H-terminated Si(001)-(2×1) except at the reaction site, reaction SiH2* → Si* + H2(g) (elimination from an adsorbed fragment; the group's H leaves with one of its own H atoms) bridging the two atoms of one dimer (Si and Si), 2.36 nm² surface cell; r2SCAN+rVV10 (remark: not checked against measurements); reaction energy with products at infinite separation 1.75 eV; surface reaction energy excluding product desorption 1.72 eV; E_des (product) 0.03 eV
reaction SiOH* → OH* + Si* on Si-terminated hexagonal MoSi2(10-11); RPBE//rev-vdW-DF2 (remark: not checked against measurements); energy of reaction with all species adsorbed separately 0.04 eV
bare Ru(0001) surface, reaction Hf(NMe2)4 → C8H23HfN4* + H* (by C-H scission; Hf(NMe2)4 = tetrakis(dimethylamido)hafnium) at a full inhibitor layer of acetic acid (bound by AcOH → C2H3O2* + ½ H2; 7.6 per nm²), 1.57 nm² supercell; optB88-vdW//r2SCAN+rVV10 (remark: not checked against measurements; a product has no bond to the surface, and might desorb; the inhibitors move aside, over an unknown barrier); reaction energy from the separated reactants to the adsorbed products 0.91 eV
m-ZrO2(-111) surface hydroxylated with 4.5 bridge-bonded OH per nm², reaction O-Zr(NMe2)3* + O3 → O-Zr(NMe2)2(NMeCH2-OOOH)* (oxidant's insertion; following O-H* + Zr(NMe2)4 → O-Zr(NMe2)3* + HNMe2; the grafted Zr is bonded to two O of the surface), 1.33 nm² surface cell; r2SCAN+rVV10 (remark: not checked against measurements); energy of the product relative to the separated reactants -2.25 eV; ΔE_rxn from the separated reactants to the product, at the most favourable site found -2.66 eV
Ge(100) (2×1) reconstructed surface with every dimer atom capped by one H, reaction Ge-H* + SiH3Cl → Ge-SiH3* + HCl, 1.28 nm² supercell; HSE06-D3(BJ)//r2SCAN+rVV10 (remark: not checked against measurements); reaction energy from the separated reactants to the adsorbed products 0.11 eV; ΔE_rxn (separated reactants → separated products) 0.33 eV; byproduct desorption energy, E_des 0.21 eV
SiI2 loss from the ring (cyclo[CH(SiI2)CHCHCHCH]* → (Cp)* + SiI2*) on the Si-terminated (011) face of IrSi with axes b < a < c; RPBE//rev-vdW-DF2 (remark: not checked against measurements); energy of reaction with all species adsorbed separately -0.20 eV
otherwise H-covered Ge(001)-2×1, reaction H* + Cl* → HCl(g) (recombinative desorption) at the two atoms of one dimer (Ge-H and Sn-Cl), 2.56 nm² cell; rev-vdW-DF2//r2SCAN+rVV10 (remark: not checked against measurements); reaction energy with products at infinite separation 1.53 eV; surface reaction energy excluding product desorption 1.34 eV; E_des (product) 0.19 eV
Cl-terminated Si(001)-(2×1) except at the reaction site, reaction H* + H* → H2(g) (recombinative desorption) at the two atoms of one dimer (Ge-H and Ge-H), 2.36 nm² surface cell; RPBE//r2SCAN+rVV10 (remark: not checked against measurements); reaction energy with products at infinite separation 1.02 eV; surface reaction energy excluding product desorption 1.06 eV; E_des (product) -0.03 eV
amorphous TiO2 with 4.1 OH per nm², reaction [C4H9S]* + Ru(EtCp)2 → EtCp* + [C4H9S]Ru(EtCp) (Ru(EtCp)2 = bis(ethylcyclopentadienyl)ruthenium) at a full inhibitor layer of butanethiol (bound by BuSH + OH* → C4H9S* + H2O; 2.7 per nm²), 1.46 nm² cell; HSE06-D3(BJ)//r2SCAN+rVV10 (remark: not checked against measurements; one patch of a glass that a learned potential made; the separated products may be too high); ΔE_rxn (separated reactants → separated products) 1.82 eV
α-cristobalite SiO2(101) with 4.9 single silanols per nm², reaction O-Hf(NEt2)3* → O-HfH(NEt2)2* + EtN=CHMe (β-hydride elimination; following O-H* + Hf(NEt2)4 → O-Hf(NEt2)3* + HNEt2; the grafted Hf is bonded to one O and one OH of the surface), 1.63 nm² cell; ωB97M-V//r2SCAN+rVV10 (remark: not checked against measurements); overall reaction energy to separated products, best site found 2.17 eV
otherwise H-covered 4H-SiC(0001), reaction SiH2(g) → SiH2* (addition to dangling bonds; the Si atom bridges the two sites) at two neighbouring top atoms (bare Si and bare Si), 0.98 nm² surface cell; rev-vdW-DF2//r2SCAN+rVV10 (remark: not checked against measurements; a structure isn't fully relaxed; its electronic state is in doubt); energy of the product relative to the separated reactants -4.18 eV
(10-10)-oriented AlN functionalized with a single NH2 at every surface Al site and a single H at every surface N site, reaction N-AlMe(OiPr)* + N → N-Al(OiPr)(CH2)* + NH (hydrogen abstraction by a radical; following N-H* + AlMe2(OiPr) → N-AlMe(OiPr)* + CH4; the grafted Al is bonded to one N and one NH2 of the surface), 0.93 nm² supercell; HSE06-D3(BJ)//r2SCAN+rVV10 (remark: not checked against measurements); ΔE_rxn (separated reactants → separated products) 0.69 eV; energy of the adsorbed products relative to the separated reactants, prior to desorption 0.52 eV; energy cost of releasing the product molecule from the surface into the gas phase 0.17 eV
a-Al2O3 slab with 7.2 surface OH per nm², reaction Mo(CO)6 → Mo(CO)5* + CO at a full inhibitor layer of aniline (bound by aniline + OH* → C6H6N* + H2O; 4.5 per nm²), less one molecule per cell,, 1.11 nm² supercell; rev-vdW-DF2//r2SCAN+rVV10 (remark: not checked against measurements; one patch of a glass that a learned potential made; the slab has a lower form); reaction energy from the separated reactants to the adsorbed products 2.14 eV; ΔE_rxn (separated reactants → separated products) 2.28 eV
the reaction CH2C* → CH2* + C* on Al-terminated Al3Ti(110); optB88-vdW//rev-vdW-DF2 (remark: not checked against measurements); energy of reaction with all species adsorbed separately 0.58 eV
CHOH* → HCO* + H* step on the Al-terminated γ-TiAl(110) slab; RPBE//rev-vdW-DF2 (remark: not checked against measurements); energy of reaction with all species adsorbed separately -1.03 eV
Si44N62H26 supercell representing amorphous SiN:H with 20 at% H, reaction Si-H + NH3 → Si-NH2 + H2 of one molecule with one Si-H bond, mean value for 3 representative bonds; r2SCAN+rVV10 (remark: this method missed its lab check on reaction energies; the glass is a bond-switching model; at some sites it includes a lasting rearrangement of the glass); E_products − E_reactants (free molecule and empty glass as reactants, byproduct removed to the gas phase) -0.42 eV
HCOOH* dissociation into HCO* and OH* on Br-precovered Mo(110) (5.3 Br/nm²), surface cell area 1.12 nm²; optB88-vdW//rev-vdW-DF2 (remark: not checked against measurements; the layer rearranges into a higher form than its reference, and a lower one may exist); energy of reaction with all species adsorbed separately -1.38 eV
reaction CNH* → NH* + C* on N-terminated ε-TaN(10-11); optB88-vdW//rev-vdW-DF2 (remark: not checked against measurements); energy of reaction with all species adsorbed separately -0.59 eV
CH3NH(a) → CH3N(a) + H(a) on the Al-terminated (100) face of RuAl; r2SCAN+rVV10//rev-vdW-DF2 (remark: not checked against measurements); energy of reaction with all species adsorbed separately 0.77 eV
bare W(110) surface, reaction AlMe2(OiPr) → AlC4H10O* + CH3* (AlMe2(OiPr) = isopropoxodimethylaluminium) at a full inhibitor layer of bis(dimethylamino)dimethylsilane (bound by SiMe2(NMe2)2 → SiC4H12N* + C2H6N*; 1.3 per nm²), 1.48 nm² supercell; optB88-vdW//r2SCAN+rVV10 (remark: not checked against measurements); reaction energy from the separated reactants to the adsorbed products -0.78 eV
Rh(C2H4)2(acac)(ads) → Rh(C2H4)2(ads) + acac(ads) on Rh(211), acac: acetylacetonate; RPBE//rev-vdW-DF2 (remark: this method puts whole depositions too far uphill; a pose with a barely broken bond is lower); energy of reaction with all species adsorbed separately -1.57 eV
(110) surface of NiAl with 1.1 terrace Cl per nm², etch step *AlCl + *Cl → AlCl2(g) (the Al is an adatom, and takes Cl from the terrace), 0.92 nm² surface cell; RPBE//r2SCAN+rVV10 (remark: not checked against measurements); reaction energy excluding product desorption -0.55 eV
reaction chain-C6* → CCCC* + C2* on Si-terminated PtSi(011) (axes b < a < c), chain-C6: a chain of bare carbon atoms; rev-vdW-DF2 (remark: not checked against measurements); energy of reaction with all species adsorbed separately 0.92 eV
*AlH3I + *TaI4 → *TaHI4 + *AlH2I on Al-terminated Al3Ta(110); optB88-vdW//rev-vdW-DF2 (remark: this method puts whole depositions too far uphill); energy of reaction with all species adsorbed separately -0.04 eV